Calculated properties

According to r2SCAN, MnRh3Al2 in P-3m1 has a bulk modulus of 202 GPa.

At the r2SCAN level, W2Ru5Ir in Amm2 shows a bulk modulus of 344 GPa.

At the r2SCAN level, V4MoFe3 in Pmmm shows a bulk modulus of 135 GPa.

At the r2SCAN level, La4PtCu3 in Pmm2 shows a bulk modulus of 58 GPa.

According to r2SCAN, Co5Sn7 in I4mm has a bulk modulus of 98 GPa.

At the r2SCAN+rVV10 level, Y5CoSb2 in Pnma shows a bulk modulus of 64 GPa.

At the r2SCAN+U level, MnIn3O6 in R-3 shows a bulk modulus of 166 GPa.

According to r2SCAN+rVV10, Tl3Ba2PaS6 in C2/m has a bulk modulus of 36 GPa.

At the r2SCAN level, CsV3O6(SeO3)2 in P63 shows a bulk modulus of 40 GPa.

According to r2SCAN, ZnRhF7 in Imma has a bulk modulus of 20 GPa.

According to r2SCAN, Rh6Al2B in Fm-3m has a bulk modulus of 236 GPa.

According to r2SCAN, CsC4O2N2H3S in C2/m has a bulk modulus of 15 GPa.